Simulation summary

We ran r2SCAN on rhombohedral CaMg3Ti4O12 (R3, #146) and found that its G is 85 GPa and its E is 218 GPa.

When VRuP (F-43m) is calculated with r2SCAN, the volume is 14.7 Å^3/atom.

When monoclinic Cd4SbPBr2 (Pc, #7) is calculated with r²SCAN+rVV10, the G is 7 GPa and the E is 19 GPa.

When tetragonal WP (P4_2mc, #105) is calculated with the bands' velocities (r²SCAN, with PBEsol's spin-orbit correction), the plasma energy ħω_p calculated with r2SCAN, including any SOC shift is 4.28 eV.